{"formula": "BaSm5Al3Si9ON20", "sg": "P1", "xc": "HSE06", "heat of formation [eV/atom]": -1.48}